## tetragonal Fe2Rh4ZnAl (P4/mmm, tetragonal)
r²SCAN results
bulk resistivity times mean free path along the axis where the product is largest: 28.4 ×10⁻¹⁶ Ω m²
spin polarisation of the current: 94 %